| Compound | Space group | Case | Theory | Remark | Result |
|---|---|---|---|---|---|
| ordered In0.5Ga0.5Sb0.75As0.25 | P4mm | - | DFT (PBEsol) | - | E_form 0.03 eV atom⁻¹ |
| epsilon-indium monoselenide | - | - | vdW-DF2 | - | minimum optical phonon frequency ω_min at the Γ point (imaginary modes negative) 14.18 cm-1 |
| Zn3Cd2MgO6 | R3 | - | HISS | - | effective mass of electrons 0.29 mₑ |
| Ti2SiAsTe2 | P-4m2 | - | HSE06+D3(BJ) | - | minimum optical phonon frequency ω_min at the Γ point (imaginary modes negative) 84.95 cm-1 |
| ordered GaP0.2As0.6Sb0.2 | Imm2 | - | r2SCAN meta-GGA | - | unit cell dimension a 4.043 angstrom; unit-cell edge length b 4.044 angstrom; cell length c 28.57 angstrom; density 5.161 g cm⁻³; mean distance to the closest neighbouring atom 2.459 angstrom |
| ordered In0.25Al0.75P0.75As0.25 | Pmm2 | - | r2SCAN meta-GGA | - | volume 22.3 Å3/atom |
| GdPdZn2Al | Imm2 | - | r2SCAN meta-GGA | - | magnetic moment per atom 1.46 Bohr magnetons per atom |
| ScGe2NbO8 | I-4m2 | - | PET-OMat-S (machine-learned potential) | - | arithmetic mean of the Voigt and Reuss shear moduli 78.29 GPa; Hill-averaged Young's modulus 206.3 GPa; single-crystal elastic constant C11 317.3 GPa; single-crystal elastic constant C12 79.07 GPa; single-crystal elastic constant C13 130.7 GPa; single-crystal elastic constant C33 411.1 GPa |
| Cu2MgGeTeSe3 | Cm | - | PBEsol0 | - | calculated direct band gap 1.621 eV |
| SrBa2Br6 | P-62m | - | PET-MAD-S 1.6 (machine-learned potential) | - | single-crystal elastic constant C44 17.22 GPa; Poisson's ratio (Voigt–Reuss–Hill average) 0.305; speed of sound (longitudinal, polycrystalline) 3.260 km s⁻¹; aggregate shear-wave velocity VS 1.728 km s⁻¹; θD from elastic constants 180.0 K |
| VSe (vanadium monoselenide) | P63/mmc | (0001)-plane biaxial strain: -2.4%, cell clamped out of plane | DFT-LDA | not the ground state | density of states within about 0.2 eV of the Fermi energy 1.256 states/eV per atom; mean magnitude of the group velocity on the Fermi surface 2.121 10⁵ m/s; spin polarisation in the vicinity of the Fermi level 38.55 %; largest atomic spin magnetic moment 1.367 μ_B; strain energy per atom 7.318 meV/atom; direction-averaged in-plane stress σip (positive for tension) -2.183 GPa |
| ZnAlLa2 | Cmmm | - | PET-MAD-S 1.6 (machine-learned potential) | - | volume 26.9 Å3/atom |
| CuKI2 | I-42d | - | HSE06 hybrid DFT | without LO-TO splitting | ω_max(Γ) 138 cm-1 |
| CuCoY2C | P4/mmm | - | PET-OMat-S (machine-learned potential) | - | E_form -0.37 eV atom⁻¹ |
| HgCu2SiS4 | Pc | - | HSE12s | - | calculated direct band gap 2.231 eV; hole effective mass (harmonic mean over directions) 0.625 mₑ |
| Ga2In2N3As | Pmm2 | - | DFT (PBEsol) | - | aggregate shear-wave velocity VS 2.659 km s⁻¹; θD from elastic constants 353.9 K |